Calculated properties

| Crystal | Symmetry | Case | Method | Remark | Result |
|---|---|---|---|---|---|
| α-Al₂O₃ | - | N–Ge complex (NO–GeAl), charge -1, spin 1/2, about C1 symmetry, nucleus: Al with 6 O at 1.82 to 1.99 Å, 3.59 Å from the atom with the most spin | DD-PBE0 on HSE06 geometries | this charge is never the stable one | ²⁷Al nuclear quadrupole coupling constant (NQCC) -3.41 MHz; integrated spin magnetization in the atom's Voronoi volume 0.003 electrons |
| NH₂/NH-terminated β-Si₃N₄(0001) (6.0 NH₂/nm², 6.0 NH/nm²) | - | etch step (*N)SiF3 + H(g) → *N• + SiHF3(g) (H• breaking the last Si-N back bond, from the Si side; once the site has reacted with 2 HF), periodic slab with a lateral area of 1.50 nm² | r²SCAN+rVV10 | - | change in perpendicular dipole moment per cell from the starting surface to the end of the step (positive towards the vacuum, any evolved gas removed) 0.31 e Å |
| amorphous GeO2 | - | one HF molecule, at one cell's bottleneck, centred 1.33 Å from the nearest atom of the undisturbed glass, closest contact H to O 1.31 Å | PBE0-D3(BJ) on r²SCAN+rVV10 geometries | not checked against measurements; a learned potential made the glass; the gas reacts beyond the saddle; one of the path's saddles is unconfirmed, so the barrier may be too low | E_a for permeation (highest transition state on the easiest route through the glass vs. the free gas) 0.36 eV; diffusion activation energy E_D (maximum along the most favourable pathway through the glass, measured from the most stable site) 0.86 eV |
| layered hexagonal phase of AlN containing zinc at 4.17% and germanium at 4.17% of the cation sites, constrained to stay flat | - | fully relaxed, single Al₄₄Zn₂Ge₂N₄₈ SQS | HSE06 on r²SCAN+rVV10 geometries | this method missed its lab check | computed band gap E_g (counting any defect levels) 4.12 eV |
| hexagonal La₂O₃ | - | vacancy–Hf complex (VO–HfLa), charge 0, spin 1/2, on the O site with 4 La at a mean 2.39 Å, about Cs symmetry, nucleus: O with 1 Hf at 2.04 Å and 3 La at 2.38 to 2.47 Å, 2.45 Å from the atom with the most spin, mean of 2 alike | PBEsol on HSE06 geometries | this charge is never the stable one | isotropic hyperfine interaction with the oxygen-17 nucleus 0.10 MHz; uniaxial hyperfine constant b of the oxygen-17 nucleus (A∥ = a + 2b) -3.08 MHz; integrated spin magnetization in the atom's Voronoi volume 0.044 electrons |
| Pb₂ZrTiO₆ | R3m | Pt atom occupying a Zr lattice site (PtZr) | r²SCAN with HSE06 band edges | a further charge may be stable | max. stable charge state q 3 e; minimum stable charge state -4 e |
| Al2SiO5 on GaN(0001) | - | O atom (bonded to 1 Si at 1.62 Å and 2 Al at 1.81 to 2.09 Å; 3.1 Å from the defect's centre; 3.1 Å into the amorphous Al2SiO5 from the interface at the Ga face (0001) of GaN) at a Ga dangling bond (backed by three N) with added OH (charge 0; 0.2 Å into the amorphous Al2SiO5 from the interface at the Ga face (0001) of GaN) in a stack | PBEsol ΔSCF on HSE06 geometries | atoms' shifts narrowly missed their lab check; one small model of the interface | core-level shift (CLS) of O 1s from its mean binding energy inside the pristine (defect-free) amorphous Al₂SiO₅ -0.07 eV; O 1s ΔBE (initial-state part, ref. mean BE inside a-Al₂SiO₅ without the defect) 0.04 eV; final-state term in ΔE_B(O 1s), taking the interior mean of the defect-free amorphous Al₂SiO₅ as zero -0.11 eV |
| the reaction CH3* → CH2* + H* on Si-terminated MnP-type RhSi(011) (axes b < a < c) precovered with 8.8 CH3 per nm² | - | 1.58 nm² cell | optB88-vdW//rev-vdW-DF2 | the same calculation in rev-vdW-DF2 missed its lab check on clean surfaces' barriers; the layer rearranges into a lower form than its reference; the layer has a lower arrangement that the search missed; counts from the reactant's rearranged layer; the search may have missed a lower arrangement of the layer | energy barrier for the surface reaction from the adsorbed initial state 0.83 eV |
| dissociation of adsorbed SiI₂OCH(CH₃)₂ into adsorbed SiIOCH(CH₃)₂ and I on the Si/Ti-terminated Ti₅Si₃(0001) surface | - | - | optB88-vdW//rev-vdW-DF2 | not checked against measurements; the program warned about an electronic state | reaction energy with each species adsorbed separately -1.38 eV |
| AlN | - | Y–Y complex (YAl–YAl), charge -1, spin 1/2, about Cs symmetry, nucleus: Al with 4 N at 1.86 to 1.94 Å, 3.08 Å from the atom with the most spin | DD-PBE0 on HSE06 geometries | the sign means little, as η is near 1 | ²⁷Al nuclear quadrupole coupling constant (NQCC) -4.24 MHz |
| indium zinc oxide (amorphous, 5 In per 1 Zn) | - | O atom (bonded to 3 In; 3.89 Å from the defect) at interstitial H (charge -1; as a hydroxyl; nearest metals Zn at 2.4 Å, In at 2.6 Å, In at 2.9 Å, In at 3.0 Å and In at 3.0 Å) | HSE06 on r²SCAN geometries | such values missed their lab check; a learned potential made the glass; the structure isn't a minimum in HSE06; it may ionize in a larger cell; metals trap two of the electrons, and in HSE06 such forms are almost never as stable as charge +1; includes a lasting rearrangement of the glass | C_Q(¹⁷O) 5.15 MHz |
| amorphous Ga₂O₃ | - | O atom (bonded to 3 Ga; 3.29 Å from the defect) at an O vacancy (charge +2; the missing O was bonded to 3 Ga; nearest metals Ga at 1.7 Å, Ga at 2.1 Å, Ga at 2.8 Å, Ga at 3.1 Å and Ga at 3.6 Å) | DFT-r2SCAN | such values missed their lab check; a learned potential made the glass; includes a lasting rearrangement of the glass | C_Q(¹⁷O) 6.49 MHz; η (EFG) 0.14 |
| N2H4 adsorbed on Ir(100) | - | - | rev-vdW-DF2 | this method missed its lab check | binding energy to the surface (negative if bound) -1.96 eV; formation energy referenced to gas-phase NH₃ and H₂ -0.07 eV |
| Mo | Im3̄m | ordered alloy with Ca substituting for 1 of 16 Mo atoms, charge-neutral Mo₁₅Ca cell with Pm-3m symmetry, uniaxial tensile loading along [100], all other stress components relaxed to zero | RPBE | not checked against measurements; earlier instabilities weren't tested | theoretical tensile strength, taken at the first true-stress peak 22.0 GPa; engineering strain corresponding to the ideal tensile strength 12.5 %; relative change in ideal tensile strength (ITS) compared with the undoped material -19.6 % |
| Zr in place of one Co atom 1.9 Å below the Co/Si-terminated CoSi2(110) surface | - | Zr relaxes off the site | RPBE on rescaled rev-vdW-DF2 geometries | the same calculation in rev-vdW-DF2 missed its lab check on pure metals; a host atom moved far off its site | Zr-for-Co substitutional energy E_subst (reference states: pure solid Zr, pure ferromagnetic solid Co) 0.98 eV; E_segr from a like site at 3.8 Å depth to this site (negative if exothermic) -1.00 eV |
| zinc blende AlN with In on 12.5% of the cation sites and La on 12.5% of the cation sites | - | stress-free, one quasi-random Al36In6La6N48 cell | r²SCAN+rVV10 | - | mean Al charge state from Bader partitioning, positive for electron loss 2.48 e; mean La charge state from Bader partitioning, positive for electron loss 1.80 e; mean In charge state from Bader partitioning, positive for electron loss 1.48 e; mean N charge state from Bader partitioning, positive for electron loss -2.27 e |